Simulation summary

Formula & System & Method & Remark & Binding energy of the Ir 4f7/2 photoemission line (zero at the Fermi level, calibrated using one measured line) [eV] & ΔBE(Ir 4f7/2) vs. the substrate peak [eV] \\
\hline
pristine Ir(111) & surface Ir atom (bonded to H and 9 Ir; level with the adsorbate-free surface's top heavy atom; one of 4 alike) beside the adsorbed product of the step SiH3* → SiH2* + H* (earlier: SiH4 dissociates at its bond to H), at a coverage of 0.98/nm² & PBEsol ΔSCF on r2SCAN+rVV10 geometries & its lab check passed, but had no case like this; one H had left the Si atom beforehand, which the equation doesn't show; the product may have lower forms & 60.37 & -0.44 \\